Formula  Symmetry  Case  Functional  Remark  Magnetic moment per atom [μB per atom]  experimental value
BaMn2P2  I4/mmm  -  optB86b-vdW  -  0.57  -
monoclinic K2EuGeSe5  P21/c  -  DFT-PBE  it relaxed far from the starting structure; in its own antiferromagnetic order  0.00  -
inverse spinel magnesium ferrite  Imma  -  PBE+U  -  0.00  MgFe2O4 (spinel, Fd-3m): saturation moment per atom = 0.157 μB (extrapolated to 0 K)
orthoferrite ytterbium ferrite  Pnma  -  BLYP  in its own antiferromagnetic order  0.00  saturation moment per atom = 0.009 μB (orthoferrite, in a saturating field, weak ferromagnetic moment of canted antiferromagnet)
fluorite terbium dioxide  -  4f electrons in the valence  DFT-HSE06  in its own antiferromagnetic order  0.00  -
hexagonal vanadium diboride  -  -  vdW-DF-cx  -  0.00  -
CsGdCdSe3  Cmcm  -  r2SCAN+D4  in its own antiferromagnetic order  0.00  -
Nowotny chimney-ladder Mn15Si26  -  -  DFT-PBE  -  0.01  -
orthorhombic BaFeF4  Cmc21  -  r2SCAN0  in its own antiferromagnetic order  0.00  -
CaC2-type potassium dioxide  -  -  BLYP  -  0.33  -
L21-Ni2TiAl  -  -  rev-vdW-DF2  -  0.00  -
CdCl2-type nickel(II) chloride  -  -  HSE06+D3  D3 may have made this false; in its own antiferromagnetic order  0.00  -